{"compound": "Co substituting for Sc at the Σ5 (210)[001] symmetric tilt grain boundary in L1_2-Al3Sc", "system": "one solute per 1.12 nm² of boundary area", "method": "RPBE", "remark": "not checked against measurements; the solute relaxes over 1 Å off that site", "segregation energy at the most stable site, relative to a substitutional site in bulk Al3Sc (negative = favorable segregation) [eV]": -0.92}